Within hybrid DFT (HSE06), BaCaTaNbO6 (space group F-43m, no. 216) is found to have an electronic density of states near the Fermi level (within about 0.2 eV) of 0.228 states/eV per atom.